First-principles data

1. monoclinic Li₂Pd₂PtSN₈ (space group C2/m): PET-MAD-S 1.6 (machine-learned potential) volume 10.6 Å^3/atom
2. trigonal Sn₂GeSeTe₂ (space group P3m1), (112̄0) surface plane, 6.5 Å film: HSE06@PBE IP 4.90 eV
3. orthorhombic lithium silver aluminum nitride (Li₂AgAlN₂) (space group Pmn2₁), (100) surface plane, 4.8 Å film: DFT-PBE (remark: doubtful: the cells may differ in a second way, such as a distortion that only some of them made, so their differences needn't come from the stated change) IP 3.53 eV
4. fluorite-type CoSi2 (space group Fm-3m), (111) surface, 12.4 Å film: DFT (LDA) DOS within ~0.2 eV of EF 0.534 states/eV per atom
5. rhombohedral tin arsenide (Sn₄As₃) (space group R3̄m), (101̄1) surface plane, 10.6 Å film: DFT-PBEsol DOS within ~0.2 eV of EF 0.412 states/eV per atom
6. MgGe3O4, sheet: MACE-MPA-0 (machine-learned potential) maximum zone-centre vibrational frequency of the computational cell 576.8 cm⁻¹
7. monoclinic Ge₃Si₃N₈ (space group Pm): DFT-r2SCAN (remark: doubtful) E_form -0.74 eV/atom
8. cubic rubidium fluoride (RbF) (space group Fm3̄m), (001) surface plane, 13.7 Å film: DFT (LDA) surface energy per unit area 0.23 J m-2
9. hexagonal PtPb, (101̄0) surface plane, 3.8 Å film: DFT-PBE work function Φ 4.03 eV
10. hexagonal La-Sn compound La₅Sn₃ (space group P6₃/mcm), Ga atom occupying a Sn lattice site, 8.33% Ga: DFT-r2SCAN lattice constant a 9.479 angstrom, unit-cell parameter c 7.098 angstrom, mean distance between the dopant and its 11 nearest neighbours 3.540 angstrom, relative change in volume per atom -0.586 %
11. tetragonal indium gallium aluminum nitride (InGaAl₂N₄) (space group I4̄), (100) surface plane, 9.2 Å film: DFT-PBE mean nearest-neighbour distance 1.885 angstrom, slab thickness between the outermost nuclei 8.383 angstrom, minimum atomic pair distance r_min 1.494 angstrom
12. cubic aluminum monophosphide: PET-OMat-S (machine-learned potential) polycrystalline longitudinal sound velocity 7.945 km s⁻¹, speed of sound (shear waves, polycrystal) 4.543 km s⁻¹, ΘD (elastic) 545.7 K [experiment: Debye temperature 687 K (300 K)]